{"compound": "ZnHf₂O₅", "space_group": "Cc", "method": "r2SCAN", "rigidity modulus [GPa]": 67, "Young modulus [GPa]": 175}
{"compound": "Mg₃MnO₄", "space_group": "Pm-3m", "method": "r²SCAN+U", "rigidity modulus [GPa]": 110, "Young modulus [GPa]": 268}
{"compound": "Hf₆FeAl₂", "space_group": "P-62m", "method": "r2SCAN", "rigidity modulus [GPa]": 65, "Young modulus [GPa]": 164}
{"compound": "AgGa₄SnSb₃", "space_group": "P-43m", "method": "r²SCAN+rVV10", "rigidity modulus [GPa]": 27, "Young modulus [GPa]": 70}